DFT results

LaO4Ta (P2/c, monoclinic); r2SCAN; bulk modulus 146 GPa